- junction between In0.9375Ga0.0625As0.5P0.5 and InP on InP(001): HSE06 with spin–orbit coupling conduction-band edge of InP above that of In0.9375Ga0.0625As0.5P0.5 0.232 eV, valence-band edge of In0.9375Ga0.0625As0.5P0.5 above that of InP 0.298 eV, calculated bandgap of In0.9375Ga0.0625As0.5P0.5 0.854 eV, calculated bandgap of InP 1.384 eV
- junction between GaAs and AlAs0.375P0.4375Sb0.1875 on GaAs(110): HSE06 with spin–orbit coupling conduction-band edge of AlAs0.375P0.4375Sb0.1875 above that of GaAs -0.095 eV, valence-band edge of GaAs above that of AlAs0.375P0.4375Sb0.1875 0.388 eV, calculated bandgap of GaAs 1.304 eV, calculated bandgap of AlAs0.375P0.4375Sb0.1875 1.597 eV